DFT results

Y4Te3Se3S [C2, #5] by DFT-LDA -> conduction-band effective mass 0.37 m₀
LaSbO4 [I4_1/a, #88] by DFT (PBEsol) -> conduction-band effective mass 0.46 m₀
PbMgS2 [C2/m, #12] by DFT (PBEsol) -> conduction-band effective mass 0.29 m₀
KPbTlBr6 [P312] by DFT (PBEsol) -> conduction-band effective mass 0.84 m₀
AlCdSbS [R3m, #160] by r2SCAN meta-GGA -> conduction-band effective mass 0.16 m₀
Tl2Ga2S3Se [R3m] by r2SCAN+D3(BJ) -> conduction-band effective mass 0.11 m₀
LuY2F3Br6 [C2/m, #12] by vdW-DF -> conduction-band effective mass 0.85 m₀
PdYLiSi [F-43m, #216] by r2SCAN meta-GGA -> conduction-band effective mass 0.44 m₀
TiAgLiMgSe4 [I-4, #82] by HISS -> conduction-band effective mass 0.88 m₀
LiKTe [P-6m2, #187] by r2SCAN meta-GGA -> conduction-band effective mass 0.29 m₀
ZrInNaF6 [P312, #149] by r2SCAN+SOC -> conduction-band effective mass 0.93 m₀
TiSi2C3 [Pmm2] by MS-B86bl (remark: doubtful) -> conduction-band effective mass 0.53 m₀